Computed values

With r2SCAN+rVV10, we obtain for a surface Hf atom (bonded to 6 O, and to O of the adsorbate; 2.0 Å below the adsorbate-free surface's top heavy atom) beside intact adsorbed acetylacetone (enol) on hydroxylated monoclinic HfO2(-111), with 2.3 terminal OH, 2.3 bridging OH and 2.3 H2O per nm² (coverage 0.76 per nm²) (remark: at best metastable, as a reacted form is lower) a minimum Hf–O bond length of 2.04 angstrom, a largest bonded Hf–O distance of 2.22 angstrom and a hafnium–oxygen bond distance to the adsorbate of 2.24 angstrom.
Calculations on the cleavage of SiH3CH3* into SiH2CH3* and H* on the (100) face of Co/Si-terminated CoSi predosed with 3.2 Me-amd per square nanometre (1.56 nm² cell, Me-amd: N,N'-dimethylacetamidinate) with harmonic transition-state theory on r2SCAN+rVV10//rev-vdW-DF2 (remark: the same calculation in rev-vdW-DF2 missed its lab check on clean surfaces' barriers; the layer has a lower arrangement that the search missed; the slab's lower magnetic state isn't used) yield a log10 of the reactive sticking coefficient at 300 °C, neglecting site blocking by the layer of -3.6.
Calculations on Ge self-diffusion along the Σ9 (221)[1-10] symmetric tilt grain boundary in diamond-cubic Ge (charge 0) with r2SCAN (remark: not checked against measurements; a filled level lies in the conduction band, so the defect's own charge may not be the cell's) yield an activation energy difference relative to bulk diffusion, along the easiest direction of 0.02 eV.
With r2SCAN, we obtain for an O atom (bonded to 1 In and 2 Ga; 3.69 Å from the defect) at interstitial H (charge +1; as a hydroxyl; nearest metals Ga at 2.3 Å, Ga at 2.4 Å, In at 2.8 Å, Ga at 3.0 Å and Ga at 3.0 Å) in a-In-Ga-O (cation ratio In:Ga = 1:2) (remark: such values missed their lab check; a learned potential made the glass) a ¹⁷O quadrupole coupling constant (C_Q) of 5.33 MHz and a quadrupole asymmetry parameter η of 0.23.